{"compound": "Cd6Zn2SSe7", "space_group": "P3m1", "system": "neutral Se vacancy (site 1 of 7), 48-atom cell", "method": "r2SCAN", "calculated widest gap in the density of states around EF [eV]": 1.081, "calculated electronic gap between occupied and empty levels [eV]": 1.081}
{"compound": "SrFeCoSi₂", "space_group": "I4̄m2", "system": "(100)-oriented surface, 11.9 Å film", "method": "r2SCAN", "remark": "doubtful", "surface formation energy [J/m²]": 1.4}
{"compound": "GeSeTe", "space_group": "P3m1", "system": "sheet, 2 layers", "method": "LDA", "N(E) within ~0.2 eV of EF [states/eV per atom]": 0.647}
{"compound": "TcCl₃", "space_group": "R3̄m", "system": "Fe-for-Tc substitution (Fe_Tc), 1 in 6", "method": "PBE0-1/3", "remark": "doubtful: the cells may be in different spin or electronic states, so their differences needn't come from the stated change", "calculated widest gap in the density of states around EF [eV]": 2.192, "calculated electronic gap between occupied and empty levels [eV]": 2.192, "maximum local spin moment [μ_B]": 3.894}
{"compound": "orthorhombic CuGeO₃", "system": "ultrathin sheet, 2 layers", "method": "LDA", "remark": "not the ground state; doubtful", "electron work function [eV]": 6.7}
{"compound": "ordered Sn₀.₁₈₇₅Si₀.₃₁₂₅Ge₀.₅", "space_group": "P3m1", "system": "B-for-Si substitution (B_Si) (site 1 of 5), 1 in 15", "method": "r2SCAN+SOC", "energy of substitution [eV]": 1.2}
{"compound": "V₅W₃Pd₄", "space_group": "I4mm", "method": "r2SCAN", "E_form [eV per atom]": 0.0}
{"compound": "Sc₂ZrTaNi₈Ga₄", "space_group": "Imm2", "method": "PET-OMat-S (machine-learned potential)", "bulk modulus B0 [GPa]": 143}